{"formula": "AgAu4Ni", "sg": "P4/mmm", "case": "neutral point defect Vac_Au (next to 4 Ag and 8 Au), 24-atom supercell, elemental reference states", "xc": "PET-OMAD-S (machine-learned potential)", "defect formation energy [eV]": 0.75}
{"formula": "Hf4Zr2C5", "sg": "R-3m", "case": "V substituting for Hf (site 1 of 2), 1 in 12", "xc": "r2SCAN meta-GGA", "lattice parameter a [angstrom]": 3.579, "lattice constant c [angstrom]": 42.89, "average nearest-neighbor distance at the 4-coordinate dopant site [angstrom]": 2.015, "per-atom volume change ΔV/V_0 [%]": -1.860}